DFT results

tetragonal Ta-Rh-Zn compound TaRh₂Zn (I4/mmm), Cu_Zn defect, substituted fraction x = 1/8
functional: r2SCAN+SOC
electronic density of states near the Fermi level (within about 0.4 eV): 0.309 states/eV per atom